DFT results

formula	space group	case	theory	result
B3 ZnO	-	ε_[001] = -2.4%, uniaxial	PET-OMAD-S (machine-learned potential)	softest optical mode frequency at q = 0 (negative if unstable) 371.7 cm-1
CaZn3SeTeS2	Pmm2	-	r²SCAN	average electron effective mass 0.22 m_0